Calculated properties

Cu (space group Fm-3m), (111) cleavage with Ti replacing Cu atoms at the fracture plane, Ti areal density 4.52 nm⁻², i.e. 1 per 4 in-plane primitive cells, uncharged cell, interlayer spacing 2.06 Å at the cut; RPBE on rescaled r²SCAN geometries (remark: not checked against measurements); ideal work of separation to form two relaxed surfaces 2.32 J m-2
Al (space group Fm-3m), (111) cleavage with Bi replacing Al atoms at the fracture plane, Bi areal density 3.63 nm⁻², i.e. 1 per 4 in-plane primitive cells, uncharged cell, interlayer spacing 2.30 Å at the cut; PBEsol on rescaled r²SCAN geometries (remark: not checked against measurements; the guests' form in the crystal is probably only metastable); ideal work of separation to form two relaxed surfaces 0.906 J m-2
Co (space group P63/mmc), (0001) cleavage with Mo replacing Co atoms at the fracture plane, Mo areal density 4.78 nm⁻², i.e. 1 per 4 in-plane primitive cells, uncharged cell, interlayer spacing 1.98 Å at the cut; RPBE on rescaled PBEsol geometries (remark: not checked against measurements); ideal work of separation to form two relaxed surfaces 3.91 J m-2